Calculated properties

Q: What does DFT-PBEsol give for site-exchange disorder in Ru-Al compound RuAl (Pm-3m, #221) (long-range order parameter 0.51, where 1 is ordered and 0 random, begun with parallel moments) (remark: relaxed without spin)?
A: The typical Al–Al nearest-neighbor distance is 2.64 Å, the typical nearest-neighbor distance from Al to Ru is 2.51 Å and the typical Ru–Ru nearest-neighbor distance is 2.62 Å.